Calculated properties

Calculations on a chromium-on-aluminum substitution in theta-CuAl₂ with r2SCAN (remark: not checked against measurements) yield a lowest principal value of the elastic dipole (positive if it expands the crystal) of -2.4 eV, a middle principal value of the elastic dipole (positive if it expands the crystal) of -0.7 eV and a highest principal value of the elastic dipole (positive if it expands the crystal) of 1.3 eV.